Task: estimate the r2SCAN+rVV10 result for an inhibitor layer of aniline (bound by aniline + OH* → C6H6N* + H2O) on a-Ta₂O₅ (4.7 OH/nm²) (1.27 nm² cell, 0.8 molecules per nm²) (remark: one patch of a glass that a learned potential made; the slab has a lower form).
Answer: A_vdW/A_surface, with A_vdW the area covered by the molecules' van der Waals spheres 0.29, largest opening diameter 8.2 angstrom and mean vertical distance from the surface to the molecules' topmost atoms 0.9 angstrom

Task: estimate the r2SCAN+rVV10 result for an inhibitor layer of trimethylamine (bound by NMe3 → C3H8N* + ½ H2) on clean Cu(111) (1.48 nm² cell, 0.7 molecules per nm²) (remark: this layer may not form).
Answer: A_vdW/A_surface, with A_vdW the area covered by the molecules' van der Waals spheres 0.19, largest opening diameter 8.6 angstrom and mean vertical distance from the surface to the molecules' topmost atoms 3.9 angstrom

Q: What does r2SCAN+rVV10 give for an inhibitor layer of aniline (bound by aniline + OH* → C6H6N* + H2O) on amorphous MoO3 with 4.1 OH per nm² (a model of molybdenum's native oxide) (1.46 nm² cell, 0.7 molecules per nm²) (remark: one patch of a glass that a learned potential made; this layer may not form)?
A: The A_vdW/A_surface, with A_vdW the area covered by the molecules' van der Waals spheres is 0.16, the largest opening diameter is 9.5 angstrom and the mean vertical distance from the surface to the molecules' topmost atoms is 5.0 angstrom.

Q: What does r2SCAN+rVV10 give for an inhibitor layer of chlorotrimethylsilane (bound by SiMe3Cl + H* → SiC3H9* + HCl) on amorphous HfO2 with 6.7 OH per nm² (1.19 nm² cell, 0.8 molecules per nm²) (remark: one patch of a glass that a learned potential made)?
A: The A_vdW/A_surface, with A_vdW the area covered by the molecules' van der Waals spheres is 0.26, the largest opening diameter is 8.7 angstrom and the mean vertical distance from the surface to the molecules' topmost atoms is 3.0 angstrom.